Computed values

## hexagonal close-packed Al, at 5 GPa
RPA@r2SCAN results
enthalpy relative to the bcc structure: -87.62 meV/atom

## Ar [Fm-3m, cubic], at 2 GPa
r2SCAN+D3(BJ) results
enthalpy relative to the bcc structure: -11.67 meV/atom